Calculated properties

Crystal & Space group & Case & Theory & Result \\
\hline
Cs2MnSnTe4 & I-42m & - & DFT-PBE & density 4.84 g/cm³; energy above competing phases 46 meV/atom; cohesive energy 2.85 eV/atom \\
Fe2MoO6 & I4/mmm & - & DFT-PBE & volume 30 Å³/atom \\
InAlSe3 & R3m & - & r2SCAN+rVV10 & volume 25 Å³/atom \\
cesium calcium cadmium selenide (Cs$_{4}$CaCdSe$_{4}$) & Pban, no. 50 & - & r2SCAN+rVV10 & density 4.25 g/cm³; energy above competing phases 34 meV/atom; cohesive energy 3.20 eV/atom \\
sodium nickel oxide (Na$_{2}$NiO$_{2}$) & Immm, no. 71 & spin polarisation off & DFT-r2SCAN & bulk modulus 83 GPa \\
lead tantalum oxide (PbTa$_{2}$O$_{6}$) & Amm2, no. 38 & - & DFT-r2SCAN & net moment 0.0 μB/atom \\
actinium nickel palladium oxide (Ac$_{2}$NiPdO$_{6}$) & R-3, no. 148 & - & PBE+U & largest atomic moment 1.67 μB; magnetisation 0.00 T; lead of parallel spins over the best other order -23 meV per magnetic atom \\
CsBaBi intermetallic & F-43m, no. 216 & - & r2SCAN+rVV10 & bulk modulus 17 GPa \\